Computed values

DFT (PBE) predicts that HfZr$_3$Ti$_2$N$_6$ (P$\bar{3}$m1) (uniaxial strain ∥ [11$\bar{2}$0]: +3%) has a calculated energy band gap of 0.0 eV.

DFT (PBE) predicts that Cu2NiSn (F-43m) (at 5 GPa) has a lattice parameter along the a axis of 6.000 Å, a crystallographic density D$_x$ of 9.364 g/cm³, a mean NN distance of 2.598 Å, a shortest Ni–neighbor distance in the first coordination shell of 2.598 Å, a distance from Ni to its farthest first-shell neighbor of 2.598 Å and a volume strain ε$_V$ of -3.485 %.

DFT (PBEsol) predicts that ordered Hf$_{0.5}$Zr$_{0.5}$S$_2$ (P2$_1$/c) has a volume per atom of 22 Å³/atom.

PET-OMAD-S (machine-learned potential) predicts that YAl$_3$O$_6$ (C2/m) (-3.6% equibiaxial strain in (001)) has a strain energy E$_s$ of 32.67 meV/atom and a mean in-plane stress (negative in compression) of -13.22 GPa.

DFT (r2SCAN) gives CaBe$_2$As$_2$ (P$\bar{3}$m1) (uniaxial strain ∥ [0001]: -1%) a mean transverse strain ε$_{trans}$ of 0.181 %.

HSE06@PBE gives YLuAl2O6 (P-3m1, no. 164) (+1.6% biaxial strain in the (0001) plane, other dimensions held) a calculated E$_g$ (direct) of 5.436 eV.

PET-OMat-S (machine-learned potential) predicts that TaVSi4 (P6222) has a ΔE$_f$ of -0.5 eV/atom.

Measurements on CaHCl (P4/nmm) find a = 3.851, c = 6.861 Å (PbFCl type). DFT (PBE) predicts that CaHCl (calcium hydride chloride) (P4/nmm) (remark: doubtful) has a lattice parameter c of 7.774 Å.

DFT (PBEsol) predicts that ordered In$_{0.5}$Al$_{0.5}$As$_{0.5}$Sb$_{0.5}$ (P3m1) (uniaxial strain ∥ [11$\bar{2}$0]: -0.5%) has a strain energy E$_s$ of 0.171 meV/atom and an axial stress under uniaxial loading (tensile positive) of -0.347 GPa.

PET-OMAD-S (machine-learned potential) gives Si4CGe3 (Amm2) (-1.5% uniaxial strain along [100]) a volume per atom of 18 Å³/atom.

PW91 gives CrMoN$_2$ (P$\bar{3}$m1) (remark: doubtful: it includes the strain energy of another functional's geometry) a ΔE$_f$ of -0.4 eV/atom.

DFT (PBEsol) gives Hg$_2$BiBr (R$\bar{3}$m) (at 4 GPa) a density of states within about 0.2 eV of the Fermi energy of 0.454 states/eV per atom and a mean Fermi velocity ⟨v$_F$⟩ of 6.499 10⁵ m/s.

Experimentally, SrTiO3 (perovskite, Pm-3m) has a longitudinal speed of sound of 8.03 km/s (isotropic aggregate) and a transverse speed of sound of 4.77 km/s (isotropic aggregate). Experimentally, unstrained SrTiO3 (Pm-3m) has a Poisson's ratio of 0.24 and a Debye temperature of 490 K. DFT (PBEsol) gives cubic strontium titanium oxide (Pm$\bar{3}$m) (keeping the CaTiO$_3$ lattice) a Poisson's ratio ν$_H$ in the Hill approximation of 0.252, a longitudinal sound speed in the polycrystalline material of 8.581 km s⁻¹, a polycrystalline shear wave velocity of 4.942 km s⁻¹ and a θ$_D$^el of 726.8 K.

DFT (r2SCAN) predicts that Mg$_2$ZnO$_3$ (P$\bar{3}$m1) (uniaxial strain ∥ [0001]: -0.8%) has an ε(0) of 13.

PET-MAD-S 1.6+D3(BJ) (machine-learned potential) predicts that Sr$_3$Hf$_2$SnO$_9$ (P4/mmm) has a volume per atom of 14 Å³/atom.

RPBE gives rock-salt hafnium monocarbide (+2% equibiaxial strain in (001)) a volume per atom of 13 Å³/atom.